First-principles data

We ran hybrid DFT (HSE06) on the (10-10) surface of In5GaN6 [P31m] (15.6 Å film) and found that its computed energy gap is 1.2 eV.